First-principles data

- CsPrS2 [R-3m]: HSE06 (remark: 4f levels left out) calculated least direct gap 3.42 eV, calculated band gap with spin-orbit coupling 2.99 eV